Calculated properties

Within r2SCAN+U, Na$_3$Tl$_3$PuI$_8$ [R$\bar{3}$m] is found to have a 6s-projected electron count per Tl site in the occupied bands of 2.0, an occupied Tl 6s band center relative to the valence band maximum of -6.65 eV, a 6p-projected electron count per Tl site in the occupied bands of 0.9, a 6d-projected electron count per Pu site in the occupied bands of 1.4, a 5f-projected electron count per Pu site in the occupied bands of 6.0 and an occupied Pu 5f band center relative to the valence band maximum of -0.33 eV.
C40 VSi2 [P6222] was studied in r2SCAN meta-GGA, where its 3d-projected electron count per V site in the occupied bands equals 4.2, its barycentre of the filled part of the V 3d band referenced to the Fermi energy equals -2.13 eV, its 3p-projected electron count per Si site in the occupied bands equals 2.8 and its barycentre of the filled part of the Si 3p band referenced to the Fermi energy equals -4.81 eV.
Y2Pd2Pt4B [I4/mmm] was studied in r2SCAN meta-GGA, where its 4d-projected electron count per Y site in the occupied bands equals 2.0, its barycentre of the filled part of the Y 4d band referenced to the Fermi energy equals -4.04 eV, its 4d-projected electron count per Pd site in the occupied bands equals 9.3, its barycentre of the filled part of the Pd 4d band referenced to the Fermi energy equals -3.73 eV, its 5d-projected electron count per Pt site in the occupied bands equals 9.0 and its barycentre of the filled part of the Pt 5d band referenced to the Fermi energy equals -4.09 eV.
Within r2SCAN meta-GGA, Rb$_2$KIrO$_6$ [Fm$\bar{3}$m] is found to have a 2p-projected electron count per O site in the occupied bands of 4.8 and an occupied O 2p band center relative to the valence band maximum of -1.79 eV.
Within r2SCAN+U+rVV10, VF$_3$·2H$_2$O [P2$_1$/c] is found to have a 3d-projected electron count per V site in the occupied bands of 3.0, an occupied V 3d band center relative to the valence band maximum of -2.32 eV, a 2p-projected electron count per O site in the occupied bands of 5.0, an occupied O 2p band center relative to the valence band maximum of -5.37 eV, a 1s-projected electron count per H site in the occupied bands of 0.3 and an occupied H 1s band center relative to the valence band maximum of -8.34 eV.
Within r2SCAN meta-GGA, NbMo$_4$Cr [P4/mmm] is found to have a 4d-projected electron count per Nb site in the occupied bands of 4.2, a barycentre of the filled part of the Nb 4d band referenced to the Fermi energy of -2.47 eV, a 4d-projected electron count per Mo site in the occupied bands of 5.2, a barycentre of the filled part of the Mo 4d band referenced to the Fermi energy of -2.64 eV, a 3d-projected electron count per Cr site in the occupied bands of 5.0 and a barycentre of the filled part of the Cr 3d band referenced to the Fermi energy of -2.17 eV.
Within r2SCAN+rVV10, NaBeScTe$_3$ [Cmcm] is found to have a 3d-projected electron count per Sc site in the occupied bands of 1.7, an occupied Sc 3d band center relative to the valence band maximum of -2.38 eV, a 5s-projected electron count per Te site in the occupied bands of 1.7, an occupied Te 5s band center relative to the valence band maximum of -10.90 eV, a 5p-projected electron count per Te site in the occupied bands of 4.6 and an occupied Te 5p band center relative to the valence band maximum of -2.42 eV.
trigonal lanthanum scandium borate was studied in r2SCAN meta-GGA, where its 2p-projected electron count per B site in the occupied bands equals 1.0, its occupied B 2p band center relative to the valence band maximum equals -4.50 eV, its 2p-projected electron count per O site in the occupied bands equals 4.9 and its occupied O 2p band center relative to the valence band maximum equals -2.82 eV.
BaBiF6 [R-3m] was studied in r2SCAN meta-GGA, where its 2p-projected electron count per F site in the occupied bands equals 5.6 and its occupied F 2p band center relative to the valence band maximum equals -3.45 eV.
Within r2SCAN meta-GGA, LaNiRu [Imma] is found to have a 4d-projected electron count per Ru site in the occupied bands of 7.3 and a barycentre of the filled part of the Ru 4d band referenced to the Fermi energy of -2.30 eV.
Within r2SCAN meta-GGA, Ag5Au6Ga [Cmmm] is found to have a 4p-projected electron count per Ga site in the occupied bands of 2.5 and a barycentre of the filled part of the Ga 4p band referenced to the Fermi energy of -4.10 eV.
Within r2SCAN+U+rVV10, Ti$_3$BrCl$_7$ [P1] is found to have a 3d-projected electron count per Ti site in the occupied bands of 2.5, an occupied Ti 3d band center relative to the valence band maximum of -2.56 eV, a 4p-projected electron count per Br site in the occupied bands of 5.3, an occupied Br 4p band center relative to the valence band maximum of -3.86 eV, a 3p-projected electron count per Cl site in the occupied bands of 5.4 and an occupied Cl 3p band center relative to the valence band maximum of -3.95 eV.